harmonic transition-state theory on r2SCAN+rVV10//rev-vdW-DF2 run on reaction RuCp2* → Ru(cyclo[CCHCHCHCH])(Cp)* + H* on Ru(10-15) precovered with 8.9 O per nm², slab area 1.69 × 10⁻¹⁴ cm² per cell (remark: the same calculation in rev-vdW-DF2 missed its lab check on clean surfaces' barriers; the layer rearranges into a higher form than its reference, and a lower one may exist; an adsorbate's ring lies on the surface, and has nearly left its metal; the layer has a lower arrangement that the search missed; the search may have missed a lower arrangement of the layer; may be too fast, as any rise to the separated fragments isn't counted) finished: base-10 logarithm of the forward reaction rate constant in s⁻¹ at 200 °C = 5.9, base-10 logarithm of the forward reaction rate constant in s⁻¹ at 300 °C = 7.3, base-10 logarithm of the forward reaction rate constant in s⁻¹ at 400 °C = 8.4
harmonic transition-state theory on r2SCAN+rVV10//rev-vdW-DF2 run on dissociation of adsorbed BH3 into adsorbed BH2 and H on Cl-precovered Ir(111) (7.8 Cl atoms per nm²), slab area 1.03 × 10⁻¹⁴ cm² per cell (remark: the same calculation in rev-vdW-DF2 missed its lab check on clean surfaces' barriers; the layer rearranges into a higher form than its reference, and a lower one may exist; the search may have missed a lower arrangement of the layer; the saddle is mainly another motion than the bond's breaking; further bonds break past the saddle) finished: base-10 logarithm of the forward reaction rate constant in s⁻¹ at 200 °C = 11.4, base-10 logarithm of the forward reaction rate constant in s⁻¹ at 300 °C = 11.7, base-10 logarithm of the forward reaction rate constant in s⁻¹ at 400 °C = 11.9